Computed values

ScAu2Ga (P63/mmc) | r2SCAN | interband ε2 at 0.5 eV: 19 | interband ε2 at 0.75 eV: 38 | interband ε2 at 1 eV: 42 | interband ε2 at 1.25 eV: 26 | interband ε2 at 1.5 eV: 16 | interband ε2 at 2 eV: 13
Ni2Pt (Pnma) | r2SCAN | total DOS at the Fermi energy calculated with SOC: 1.15 per eV per atom | SOC-corrected cohesive energy: 4.85 eV per atom
Na2RhO3 (C2/m) | r2SCAN | charge-current spin polarization Pj: -100 %
Ba3ScHf2O9 (P-3m1) | HSE06 | theoretical band gap Eg: 0.00 eV
Ba2Fe2AlF11 (P32) | r²SCAN+U | Pugh's ratio B/G: 2.83 | P-wave velocity VP: 4.25 km/s | S-wave velocity VS: 2.08 km/s | average acoustic velocity: 2.34 km/s | TD: 290 K | minimum phonon thermal conductivity: 0.81 W m⁻¹ K⁻¹
Sr8CuGa2 (C2/m) | r2SCAN | heat of formation: -0.14 eV per atom
Y3Rh2B2N3 (I4/mmm) | r2SCAN | bulk modulus K: 194 GPa
Mg2PaNpO8 (Cmmm) | r2SCAN | energy spacing of the two uppermost valence bands: 0.58 eV